First-principles data

Crystal & Symmetry & Method & Result \\
\hline
tetragonal Sc$_8$InS$_4$ & I4/m, #87 & r2SCAN meta-GGA & unscreened plasma energy ħω_pl 2.0 eV; square root of the mean-square Fermi velocity 0.31 ×10⁶ m/s; spin-summed density of states at the Fermi energy 0.33 per eV per atom; electron–phonon coupling constant λ 0.17; transport e-ph coupling strength (λ$_{tr}$) 0.18; phonon energy at which the cumulative transport electron-phonon coupling reaches half its total 17 meV \\
orthorhombic NiPtCuGa & Pmmm, #47 & r2SCAN meta-GGA & unscreened plasma energy ħω_pl 4.1 eV; square root of the mean-square Fermi velocity 0.55 ×10⁶ m/s; spin-summed density of states at the Fermi energy 0.28 per eV per atom; electron–phonon coupling constant λ 0.16; transport e-ph coupling strength (λ$_{tr}$) 0.19; phonon energy at which the cumulative transport electron-phonon coupling reaches half its total 13 meV \\
tetragonal Nb$_2$AuSn & I4/mmm, #139 & PBEsol+SOC & unscreened plasma energy ħω_pl 4.4 eV; square root of the mean-square Fermi velocity 0.61 ×10⁶ m/s; spin-summed density of states at the Fermi energy 0.36 per eV per atom; electron–phonon coupling constant λ 0.25; transport e-ph coupling strength (λ$_{tr}$) 0.25; phonon energy at which the cumulative transport electron-phonon coupling reaches half its total 16 meV \\
orthorhombic ScGe$_2$ (scandium digermanide) & Cmcm, #63 & r2SCAN meta-GGA & unscreened plasma energy ħω_pl 5.6 eV; square root of the mean-square Fermi velocity 0.77 ×10⁶ m/s; spin-summed density of states at the Fermi energy 0.37 per eV per atom; electron–phonon coupling constant λ 0.50; transport e-ph coupling strength (λ$_{tr}$) 0.53; phonon energy at which the cumulative transport electron-phonon coupling reaches half its total 17 meV \\
tetragonal CuAgAu$_2$ & P4/mmm, #123 & r2SCAN meta-GGA & ω$_p$ (E ∥ a) 8.9 eV; plasma energy along the c axis 7.7 eV \\
tetragonal Ti$_2$Si & I4/mcm, #140 & r2SCAN meta-GGA & unscreened plasma energy ħω_pl 3.1 eV; square root of the mean-square Fermi velocity 0.37 ×10⁶ m/s; logarithmic average phonon frequency ω$_{log}$ 26 meV; λ-weighted rms phonon frequency √⟨ω²⟩ 28 meV; product λ⟨ω²⟩ of electron-phonon coupling strength and mean-square phonon energy 190 meV²; λ-weighted median phonon energy 25 meV \\
tetragonal Pt$_2$CuIn & P4/mmm, #123 & PBEsol+SOC & ω$_p$ (E ∥ a) 4.2 eV; plasma energy along the c axis 5.7 eV \\
Zr5CuBi3 & P63/mcm & r2SCAN meta-GGA & ω$_p$ (E ∥ a) 2.1 eV; plasma energy along the c axis 3.9 eV \\
cubic CuIn$_2$ & Fm$\bar{3}$m, #225 & r2SCAN meta-GGA & unscreened plasma energy ħω_pl 8.5 eV; square root of the mean-square Fermi velocity 1.35 ×10⁶ m/s; spin-summed density of states at the Fermi energy 0.32 per eV per atom; electron–phonon coupling constant λ 0.32; transport e-ph coupling strength (λ$_{tr}$) 0.30; phonon energy at which the cumulative transport electron-phonon coupling reaches half its total 12 meV \\
TbRu2Si2 & I4/mmm & r2SCAN meta-GGA & unscreened plasma energy ħω_pl 4.8 eV; square root of the mean-square Fermi velocity 0.59 ×10⁶ m/s; spin-summed density of states at the Fermi energy 0.41 per eV per atom; electron–phonon coupling constant λ 0.29; transport e-ph coupling strength (λ$_{tr}$) 0.31; phonon energy at which the cumulative transport electron-phonon coupling reaches half its total 16 meV \\
tetragonal Co$_2$Pd & I4/mmm, #139 & GGA-PBEsol & spin-resolved plasma frequency (majority channel) 5.2 eV; majority-spin density of states at the Fermi level 0.17 per eV per atom; λ$_{ep}$ for majority-spin carriers 0.10; electron–phonon transport coupling constant λ$_{tr}$ for majority-spin carriers 0.081; Drude plasma energy ħω_p in the minority-spin channel 3.8 eV; minority-spin density of states at the Fermi level 0.59 per eV per atom \\
orthorhombic Ti$_3$CAs & Cmcm, #63 & r2SCAN meta-GGA & unscreened plasma energy ħω_pl 3.1 eV; square root of the mean-square Fermi velocity 0.33 ×10⁶ m/s; spin-summed density of states at the Fermi energy 0.46 per eV per atom; electron–phonon coupling constant λ 0.30; transport e-ph coupling strength (λ$_{tr}$) 0.31; phonon energy at which the cumulative transport electron-phonon coupling reaches half its total 31 meV \\
SmB2C2 & P4/mbm & r2SCAN meta-GGA & unscreened plasma energy ħω_pl 5.2 eV; square root of the mean-square Fermi velocity 0.78 ×10⁶ m/s; spin-summed density of states at the Fermi energy 0.18 per eV per atom; electron–phonon coupling constant λ 0.46; transport e-ph coupling strength (λ$_{tr}$) 0.50; phonon energy at which the cumulative transport electron-phonon coupling reaches half its total 36 meV \\
monoclinic Sc$_4$As$_2$PS & P2/m, #10 & r2SCAN meta-GGA & unscreened plasma energy ħω_pl 4.0 eV; square root of the mean-square Fermi velocity 0.71 ×10⁶ m/s; spin-summed density of states at the Fermi energy 0.23 per eV per atom; electron–phonon coupling constant λ 0.18; transport e-ph coupling strength (λ$_{tr}$) 0.23; phonon energy at which the cumulative transport electron-phonon coupling reaches half its total 29 meV \\
orthorhombic Rh$_2$B & Pnma, #62 & r2SCAN meta-GGA & unscreened plasma energy ħω_pl 3.3 eV; square root of the mean-square Fermi velocity 0.26 ×10⁶ m/s; spin-summed density of states at the Fermi energy 0.70 per eV per atom; electron–phonon coupling constant λ 0.56; transport e-ph coupling strength (λ$_{tr}$) 0.57; phonon energy at which the cumulative transport electron-phonon coupling reaches half its total 16 meV \\
orthorhombic MgPd$_2$ & Pnma, #62 & r2SCAN meta-GGA & unscreened plasma energy ħω_pl 4.7 eV; square root of the mean-square Fermi velocity 0.79 ×10⁶ m/s; spin-summed density of states at the Fermi energy 0.20 per eV per atom; electron–phonon coupling constant λ 0.09; transport e-ph coupling strength (λ$_{tr}$) 0.09; phonon energy at which the cumulative transport electron-phonon coupling reaches half its total 14 meV \\
NiIn2 & Fm-3m & r2SCAN meta-GGA & unscreened plasma energy ħω_pl 7.8 eV; square root of the mean-square Fermi velocity 1.02 ×10⁶ m/s; spin-summed density of states at the Fermi energy 0.43 per eV per atom; electron–phonon coupling constant λ 0.27; transport e-ph coupling strength (λ$_{tr}$) 0.25; phonon energy at which the cumulative transport electron-phonon coupling reaches half its total 14 meV \\
Sr4Pd5P5 & Cmcm & GGA-PBEsol & unscreened plasma energy ħω_pl 3.2 eV; square root of the mean-square Fermi velocity 0.48 ×10⁶ m/s; spin-summed density of states at the Fermi energy 0.33 per eV per atom; electron–phonon coupling constant λ 0.36; transport e-ph coupling strength (λ$_{tr}$) 0.35; phonon energy at which the cumulative transport electron-phonon coupling reaches half its total 16 meV \\
tetragonal Tm$_2$Au$_2$Sn & P4$_2$/mnm, #136 & r2SCAN meta-GGA & ω$_p$ (E ∥ a) 2.8 eV; plasma energy along the c axis 4.1 eV \\
Ba2Sb & I4/mmm & PBEsol+SOC & unscreened plasma energy ħω_pl 2.2 eV; square root of the mean-square Fermi velocity 0.31 ×10⁶ m/s; logarithmic average phonon frequency ω$_{log}$ 6.3 meV; λ-weighted rms phonon frequency √⟨ω²⟩ 7.2 meV; product λ⟨ω²⟩ of electron-phonon coupling strength and mean-square phonon energy 40 meV²; λ-weighted median phonon energy 5.6 meV \\
orthorhombic BaSr$_2$Al$_2$Sn$_2$ & Immm, #71 & r2SCAN meta-GGA & ω$_p$ (E ∥ a) 2.8 eV; plasma frequency along the b axis 2.4 eV; plasma energy along the c axis 0.80 eV \\
tetragonal Sc$_2$MgRh$_4$In & P4/mmm, #123 & r2SCAN meta-GGA & unscreened plasma energy ħω_pl 4.3 eV; square root of the mean-square Fermi velocity 0.60 ×10⁶ m/s; logarithmic average phonon frequency ω$_{log}$ 18 meV; λ-weighted rms phonon frequency √⟨ω²⟩ 21 meV; product λ⟨ω²⟩ of electron-phonon coupling strength and mean-square phonon energy 55 meV²; λ-weighted median phonon energy 17 meV \\
orthorhombic YAlSi & Cmcm, #63 & r2SCAN meta-GGA & ω$_p$ (E ∥ a) 5.2 eV; plasma frequency along the b axis 3.1 eV; plasma energy along the c axis 4.5 eV \\
tetragonal Y$_2$Pd$_2$In & P4/mbm, #127 & r2SCAN meta-GGA & ω$_p$ (E ∥ a) 3.1 eV; plasma energy along the c axis 4.3 eV \\
tetragonal Ti$_4$Ru$_5$Zn & P4/mmm, #123 & r2SCAN meta-GGA & ω$_p$ (E ∥ a) 4.8 eV; plasma energy along the c axis 4.5 eV \\
hexagonal Hf$_6$CoBi$_2$ & P$\bar{6}$2m, #189 & PBEsol+SOC & unscreened plasma energy ħω_pl 3.2 eV; square root of the mean-square Fermi velocity 0.37 ×10⁶ m/s; spin-summed density of states at the Fermi energy 0.59 per eV per atom; electron–phonon coupling constant λ 0.46; transport e-ph coupling strength (λ$_{tr}$) 0.59; phonon energy at which the cumulative transport electron-phonon coupling reaches half its total 8.5 meV \\
tetragonal Sr$_5$Zn$_3$ & P4/mmm, #123 & r2SCAN meta-GGA & unscreened plasma energy ħω_pl 3.8 eV; square root of the mean-square Fermi velocity 0.52 ×10⁶ m/s; spin-summed density of states at the Fermi energy 0.71 per eV per atom; electron–phonon coupling constant λ 0.29; transport e-ph coupling strength (λ$_{tr}$) 0.34; phonon energy at which the cumulative transport electron-phonon coupling reaches half its total 9.5 meV \\
tetragonal Sc$_2$MgRh$_4$Ga & P4/mmm, #123 & r2SCAN meta-GGA & unscreened plasma energy ħω_pl 4.4 eV; square root of the mean-square Fermi velocity 0.61 ×10⁶ m/s; spin-summed density of states at the Fermi energy 0.31 per eV per atom; electron–phonon coupling constant λ 0.13; transport e-ph coupling strength (λ$_{tr}$) 0.14; phonon energy at which the cumulative transport electron-phonon coupling reaches half its total 18 meV \\
YPd2Si & Pnma & r2SCAN meta-GGA & unscreened plasma energy ħω_pl 2.4 eV; square root of the mean-square Fermi velocity 0.34 ×10⁶ m/s; logarithmic average phonon frequency ω$_{log}$ 14 meV; λ-weighted rms phonon frequency √⟨ω²⟩ 19 meV; product λ⟨ω²⟩ of electron-phonon coupling strength and mean-square phonon energy 120 meV²; λ-weighted median phonon energy 13 meV \\
tetragonal ordered Mg$_{0.75}$Zn$_{0.25}$Zr$_3$ & P4/mmm, #123 & r2SCAN meta-GGA & unscreened plasma energy ħω_pl 2.3 eV; square root of the mean-square Fermi velocity 0.24 ×10⁶ m/s; logarithmic average phonon frequency ω$_{log}$ 14 meV; λ-weighted rms phonon frequency √⟨ω²⟩ 16 meV; product λ⟨ω²⟩ of electron-phonon coupling strength and mean-square phonon energy 140 meV²; λ-weighted median phonon energy 14 meV \\
tetragonal FePd$_2$ & I4/mmm, #139 & GGA-PBEsol & spin-resolved plasma frequency (majority channel) 5.1 eV; majority-spin density of states at the Fermi level 0.13 per eV per atom; λ$_{ep}$ for majority-spin carriers 0.063; electron–phonon transport coupling constant λ$_{tr}$ for majority-spin carriers 0.057; Drude plasma energy ħω_p in the minority-spin channel 3.9 eV; minority-spin density of states at the Fermi level 0.53 per eV per atom \\
orthorhombic V$_2$B$_3$ & Cmcm, #63 & r2SCAN meta-GGA & unscreened plasma energy ħω_pl 4.6 eV; square root of the mean-square Fermi velocity 0.41 ×10⁶ m/s; spin-summed density of states at the Fermi energy 0.40 per eV per atom; electron–phonon coupling constant λ 0.32; transport e-ph coupling strength (λ$_{tr}$) 0.33; phonon energy at which the cumulative transport electron-phonon coupling reaches half its total 37 meV \\